First-principles data

hcp Ru(11-20) with a flat, clean surface (primitive surface unit cell) was studied in r2SCAN, where its relative change of the spacing between the first and second atomic layers on relaxation equals -7.1 %. Within HSE06, Al,Si-codoped polar orthorhombic (Pca2_1) Hf0.5Zr0.5O2 with Al on 6.25% and Si on 3.12% of the cation sites and compensating vacancies on 1.56% of the O sites (at zero stress, single quasirandom Zr15Hf14Al2SiO63 supercell without domain walls, tensor axes: 1 long axis, 3 along P (P = 0 in fluorite)) (remark: not checked against measurements; the polar phase is strongly distorted) is found to have a stiffness tensor element c11 of 257 GPa, a stiffness tensor element c22 of 391 GPa, a stiffness tensor element c33 of 391 GPa, a stiffness tensor element c23 of 133 GPa, a stiffness tensor element c13 of 69 GPa and a stiffness tensor element c12 of 106 GPa. the aqueous cleavage of the Zr-O bond of Zr(OH)3-OSi(OH)3 (a cluster model of a silicate of Zr) by F⁻ (3 further explicit waters, etchant at 1 mol/L, a path on which the metal first binds the new group) was studied in ωB97M-V/SMD//B3LYP-D4 (remark: this method missed its lab check; the metal has fewer neighbors than in many solids, so may react far more easily than its film; the metal may hold too few waters; ωB97M-V's barriers on metals are below measured ones; forms with a further bridge, which can be much lower, were left out), where its ΔG‡ at 25 °C (maximum rise in G from the reactants or any prior minimum) equals 50.7 kJ/mol and its per-bond log10 TST rate (rate in s⁻¹) for 1 M etchant at T = 25 °C equals 3.9. cleavage of free CBr3⁺ into CBr2 and Br with the charge retained on the Br fragment was studied in ωB97M-V//ωB97X-D3(BJ) (remark: not checked against measurements), where its ΔE_diss(0 K) equals 6.16 eV. The reaction HfCp(NMe2)3 → Hf(C5H5)(NMe2)2* + NMe2* (HfCp(NMe2)3 = (cyclopentadienyl)tris(dimethylamido)hafnium) at a full inhibitor layer of methanesulfonic acid (bound by MeSO3H → CH3SO3* + ½ H2; 5.4 per nm²) on pristine Cu(111) (cell footprint 1.48 nm²) was studied in r²SCAN+rVV10 (remark: a surface atom is drawn up, over an unknown barrier; an inhibitor lifts off the surface, over an unknown barrier; an unconfirmed saddle; includes a rearrangement of the surface; the inhibitors move aside, over an unknown barrier; the reference layer relaxed to a lower form), where its reacting Hf–N bond distance at the saddle point equals 3.87 Å, its reacting Hf–Cu bond distance at the saddle point equals 4.11 Å and its reacting N–Cu bond distance at the saddle point equals 2.52 Å. SiHCH2CHCH2 adsorbed on Ni-terminated δ-Ni2Si(100) (axes b < a < c) was studied in rev-vdW-DF2, where its total net Bader charge summed over the adsorbate atoms equals 0.13 e, its adsorption-induced work function shift Δφ for a surface area of 1.05 nm² per adsorbate equals -0.50 eV and its highest harmonic wavenumber of the adsorbate equals 3098 cm-1. Within DD-r²SCAN, a tantalum-for-aluminum substitution in w-AlN (most stable geometry for each charge state) (remark: not checked against measurements) is found to have an Ω_rel at q = 0 of 7.3 Å³, a biaxial strain coefficient of the formation energy, (001) plane, tensile strain positive, charge state q = 0 of -251 meV/% and a slope of defect formation energy vs. axial tensile strain, uniaxial stress in the [100] direction, q = 0 of -89 meV/%. Within BEEF-vdW on rescaled rev-vdW-DF2 geometries, substitutional Cl at the Si site 3.3 Å below the Ni/Si-terminated NiSi(010) surface (indexed with b < a < c) (remark: the same calculation in rev-vdW-DF2 missed its lab check on pure metals) is found to have a reaction energy for substituting Cl for Si, consuming HCl(g) and yielding ½ H2(g) and Si(s) of 3.21 eV and an E_segr from a like site at 5.0 Å depth to this site (negative if exothermic) of 0.00 eV. An O atom (neighbours Ga at 1.88 Å (which has 4 O), Ga at 1.91 Å (4 O), In at 2.19 Å (5 O), In at 2.55 Å (6 O); 2.25 Å from the defect) at an O vacancy (charge +2; the missing O was bonded to 4 In and 1 Ga; nearest metals Ga at 2.2 Å, In at 2.2 Å, In at 2.4 Å, In at 2.5 Å and In at 2.6 Å) in amorphous indium-gallium oxide (3:1 In:Ga) (broadened by 1 eV, energy scale aligned to the experimental peak of ZnO) was studied in r²SCAN with half a core hole (remark: not checked against measurements; a learned potential made the glass; includes a lasting rearrangement of the glass), where its O K-edge σ_abs at peak 1 of 2 equals 1.12 Mb and its σ_peak (O K-edge, 2nd of 2 peaks) equals 0.84 Mb. gaseous SnEt3⁻ (singlet, anion of: triethyltin) was studied in ωB97X-D3(BJ), where its vibrational zero-point energy equals 5.239 eV. Within r2SCAN, an O atom (neighbours Ga at 1.82 Å (which has 4 O), In at 2.14 Å (4 O), In at 2.15 Å (5 O); 2.72 Å from the defect) at an O vacancy (charge +1; the missing O was bonded to 1 In, 1 Ga and 1 Zn; nearest metals In at 1.7 Å, Zn at 1.9 Å, Ga at 2.7 Å, Zn at 2.9 Å and Zn at 3.6 Å) in low-density a-InGaZnO4 model with ρ = 4.75 g·cm⁻³ (remark: not checked against measurements; a learned potential made the glass; this form is never the stable one in HSE06) is found to have a ¹⁷O isotropic hfcc of -96.0 MHz, a smallest-magnitude principal value of the ¹⁷O hyperfine tensor of -85.0 MHz, a principal value of A(¹⁷O) with the second-largest magnitude of -86.0 MHz and a ¹⁷O hyperfine coupling A_zz (largest-magnitude principal value) of -118 MHz. Within r²SCAN+rVV10, an antiparallel bilayer of WSi2N4 with its upper layer shifted 1/6 of the cell's long diagonal from AbBcBbA AcCbCcA stacking (sites lettered from the bottom, anions in capitals, AbBcBbA BaAcAaB is at 1/3) (remark: not checked against measurements) is found to have an energy relative to AbBcBbA BaAcAaB stacking of 52.90 meV per unit cell and a van der Waals gap (distance between facing atomic planes) of 3.223 Å. Within optB88-vdW//rev-vdW-DF2, the reaction CoCp(CO)2* → Co(cyclo[CCHCHCHCH])(CO)2* + H* on Si-terminated CoSi2(111) precovered with 16.1 Si per nm² (1.49 nm² of surface per periodic cell) (remark: the same calculation in rev-vdW-DF2 missed its lab check on clean surfaces' barriers; the barrier may be too high, as the path starts above the reactants' lowest state; the barrier may be too low, as DFT didn't follow the whole path; it binds differently on the clean surface) is found to have a ΔE_a,app (covered − clean), with gas-phase reference states of 0.30 eV. the reaction of the F⁻ anion with GeH(SiH3)(OH)–SiH3 (model compound for SiGe) that cleaves the Ge–Si linkage in water (3 additional explicit water molecules, 1 M etchant, direct pathway without adduct formation) was studied in PBE0-D3(BJ)/SMD//B3LYP-D4 (remark: this method missed its lab check), where its G_rel of the reactant complex (RC) at 25 °C, with the infinitely separated reactants set to zero equals 22.4 kJ/mol, its relative free energy of the post-cleavage intermediate carrying a new group on its center (25 °C, sum of isolated reactants set to zero) equals 132.6 kJ/mol, its relative free energy of the second transition structure (H transfer) at 25 °C, with the sum of the isolated reactants set to zero equals 135.1 kJ/mol and its ΔG_PC relative to isolated reactants (T = 25 °C) equals 47.4 kJ/mol. the gas-phase reaction SiH2(NMe2)2 + HF → SiH2F(NMe2) + HNMe2 was studied in transition-state theory on ωB97M-V//PBE0-D3(BJ) (remark: not checked against measurements; the barrier from the reactants' complex may be much higher), where its log10 k_eff (s⁻¹) per molecule at 100 Pa co-reactant pressure and 200 °C equals 1.8, its log10 k_eff (s⁻¹) per molecule at 100 Pa co-reactant pressure and 300 °C equals 1.8 and its log10 k_eff (s⁻¹) per molecule at 100 Pa co-reactant pressure and 400 °C equals 1.9. Within PBEsol, interstitial nickel in diamond-cubic Ge [Fd-3m] (zero net charge) (remark: the host's gap nearly or wholly closes in this functional; rough, as an atom is too loosely held to be harmonic; sensitive to a small gap between the defect's levels) is found to have a smallest eigenvalue of the on-site force-constant matrix of Ni of 0.6 eV/Å², an intermediate principal value of the onsite force-constant tensor Φ_ii of the nickel atom of 5.0 eV/Å² and a maximum principal value of the onsite force-constant tensor Φ_ii of the nickel atom of 5.0 eV/Å².